Computed values

Task: estimate the PBEsol on r2SCAN+rVV10 geometries result for the perovskite phase of PbTiO3 ((001) film, biaxial ε∥ = 0%, SG Amm2, pc axes a ≤ b) (remark: not checked against measurements).
Answer: average Born effective charge of Pb along the a axis 3.73 e, bb component of the Born effective charge tensor averaged over Pb sites 3.73 e, site-averaged BEC of Pb along c 3.80 e, average Born effective charge of Ti along the a axis 5.90 e, bb component of the Born effective charge tensor averaged over Ti sites 5.90 e and site-averaged BEC of Ti along c 6.43 e

Task: estimate the PBEsol on r2SCAN+rVV10 geometries result for the perovskite phase of PbHfO3 (stress-free R3c crystal, a ≤ b ≤ c along the pseudocubic cell edges) (remark: not checked against measurements).
Answer: average Born effective charge of Pb along the a axis 3.53 e, bb component of the Born effective charge tensor averaged over Pb sites 3.53 e, site-averaged BEC of Pb along c 3.53 e, average Born effective charge of Hf along the a axis 5.65 e, bb component of the Born effective charge tensor averaged over Hf sites 5.65 e and site-averaged BEC of Hf along c 5.65 e

Q: What does PBEsol on r2SCAN+rVV10 geometries give for anatase TiO2 co-doped with 1 Pb and 2 Ta on Ti sites per 8 formula units (most stable configuration found, fully relaxed cell, P2 symmetry, ideal anatase axes with a ≤ b) (remark: not checked against measurements)?
A: The average Born effective charge of Pb along the a axis is 3.09 e, the bb component of the Born effective charge tensor averaged over Pb sites is 3.09 e, the site-averaged BEC of Pb along c is 3.80 e, the average Born effective charge of O along the a axis is -3.03 e, the bb component of the Born effective charge tensor averaged over O sites is -3.03 e and the site-averaged BEC of O along c is -2.72 e.